r²SCAN+rVV10 run on monoclinic diarsenic triselenide, interstitial Li (remark: this charge state isn't settled) finished: Q_Bader(Li), q = -1 = 0.88 e
r2SCAN run on rhombohedral YOF (R-3m), Li on Y's site finished: Q_Bader(Li), q = 0 = 0.92 e, Q_Bader(Li), q = -2 = 0.92 e